DFT results

tungsten(IV) oxide, thin (110)-oriented layer, ca. 10 Å thick, outermost oxygen exchanged for selenium | PBE | density of states within about 0.2 eV of the Fermi energy 0.406 states/eV per atom